Computed values

Task: estimate the DFT (r2SCAN) result for Cs2KCuF6 (Fm-3m).
Answer: crystal density 4.47 g/cm3, E_compound − E_competing phases -43 meV per atom and E_coh 3.74 eV/atom